aqueous cleavage of the P-O bond of [PH(O)2-OPH(O)2]²⁻ by water, associative route in pure H₂O, 3 explicit waters in addition to the reactants
functional: LC-ωPBE-D3(BJ)/SMD//B3LYP-D4
remark: this method missed its lab check; the change with temperature is unreliable; continuum solvation is poor at so high a charge
lg(k/s⁻¹) per bond from Eyring theory in pure H2O at 80 °C: -6.9
lg(k/s⁻¹) per bond from Eyring theory in pure H2O at 160 °C: -4.7

aqueous reaction of the OH⁻ ion with Zr(OH)3-NH2 (a model cluster for the oxidised surface of zirconium nitride) that breaks the Zr–N bond, 3 extra explicit H2O, [etchant] = 1 M, hydrolysis pathway
functional: r²SCAN-D4/SMD//B3LYP-D4
remark: this method missed its lab check; the change with temperature is unreliable; the metal has fewer neighbors than in many solids, so may react far more easily than its film; the metal may hold too few waters; ωB97M-V's barriers on metals are below measured ones
log10 of the pseudo-first-order Eyring rate constant per bond in s⁻¹ at 80 °C and 1 mol/L etchant: 7.4

the aqueous cleavage of the Si-N bond of Si(OPO(OH)2)(OH)2-NHSiH3 (a cluster model of nitride in phosphoric acid) by HF with H3O⁺, 3 further explicit waters, etchant at 1 mol/L, its parts already together, associative path
functional: r²SCAN-D4/SMD//B3LYP-D4
remark: this method missed its lab check; the change with temperature is unreliable; ωB97M-V's Si-N barriers are far below those from measured etch rates
log10 k (Eyring, per bond, k in s⁻¹, 80 °C, 1 M preassociated etchant): 10.7

aqueous oxidation of the Si-Si bond of Si(SiH3)F2-SiH3 (a cluster model of silicon) by H2O2 with F⁻, 3 extra explicit H2O, preassociated etchant at 1 mol/L, multistep oxidation
functional: LC-ωPBE-D3(BJ)/SMD//B3LYP-D4
remark: this method missed its lab check; the change with temperature is unreliable
log10 k (Eyring, per bond, k in s⁻¹, 80 °C, 1 M preassociated etchant): 3.0